First-principles data

Calculations on Mo4GaSe8 (space group F-43m) (+1% biaxial strain in the (111) plane) with r2SCAN (remark: doubtful: the cells may differ in a second way, such as a distortion that only some of them made, so their differences needn't come from the stated change) yield a highest spin magnetic moment among all atomic sites of 0.190 μ_B.